Calculated properties

r2SCAN with semicore states gives an O atom (bonded to 1 In, 1 Ga and 1 Zn at 1.81 to 2.07 Å) in amorphous InGaZnO4 (cooled at 270 K/ps) (defect-free, quenched sample 6) (remark: such values missed their lab check; a learned potential made the glass) a quadrupole coupling C_Q of ¹⁷O of 5.15 MHz.